At the PBEsol level, GeSi5C5Sn (Pm) (+1% biaxial strain in the (001) plane) shows a DOS near EF (about ±0.4 eV) of 0.108 states/eV per atom, a ΔE vs. the undeformed cell of 2.530 meV atom⁻¹ and a mean in-plane stress σ∥ (positive = tensile) of 3.367 GPa.

At the PET-OMat-S (machine-learned potential) level, rhombohedral Au5Zn intermetallic (R32, No. 155) shows a bulk modulus B0 of 124 GPa.